DFT results

β-Si3N4(10-10) with 4.5 NH2 and 4.5 NH per nm², etch step (*N)3SiF + HF(g) + H2O(g) → (*N)2SiF2 + *NH + H2O(g) (HF breaking the Si-N back bond, with H2O as the proton's relay), 1.32 nm² cell / HSE06-D3(BJ)//r2SCAN+rVV10 (remark: not checked against measurements) / overall reaction energy (isolated reactants to isolated products) -0.27 eV / E(separated products) − E(separated reactants) at the best site found -0.49 eV
bare Ge(100) showing the p(2×2) buckled-dimer structure, reaction WF5* → WF4* + F* (further dissociation; following WF6 → WF5* + F*; the grafted W is bonded to one Ge of the surface), cell cross-section 1.28 nm² parallel to the surface / rev-vdW-DF2//r2SCAN+rVV10 (remark: not checked against measurements) / reaction energy 0.12 eV / ΔE_rxn, product at the best site found 0.23 eV